DFT results

Within B2GP-PLYP-D3(BJ)//ωB97X-D3(BJ), the gas-phase dissociative electron attachment e⁻ + Mo(NtBu)2(NH2) → Mo(NtBu)2⁻ + NH2 (remark: not checked against measurements) is found to have a 0 K thermochemical threshold energy of 3.05 eV.